Calculations on a (100)-oriented surface of CaCl2I2Rb2 [No. 139] (10.6 Å thick) with HSE06 yield a computed direct band gap of 4.761 eV.
With LDA, we obtain for Se substituting for Ru in Ca2Ru2O7 [I41/amd] (1 in 8) (remark: doubtful: it includes the strain energy of another functional's geometry) a ΔE_sub of 1.32 eV.
Calculations on a (010)-oriented surface of BiLa3NP [No. 11] (6.5 Å thick) with r2SCAN yield an ionization potential of 2.28 eV.
Calculations on a Ti_Nb center in Mn4NbZr [No. 216] (substitution level 1/4) with PBEsol yield a lattice parameter a of 6.826 Å, an average distance from the impurity site to the 16 nearest atoms of 2.851 Å and a relative change in volume per atom of -0.463 %.